We ran HISS on SnGa₂MgN₄ (Pmm2) and found that its computed smallest direct gap is 2.669 eV, its shear modulus (Hill average) is 90.74 GPa, its Young's modulus (Hill average) is 231.7 GPa, its Poisson's ratio (Hill average) is 0.277, its longitudinal speed of sound in a polycrystal is 7.191 km/s and its transverse speed of sound in a polycrystal is 3.996 km/s.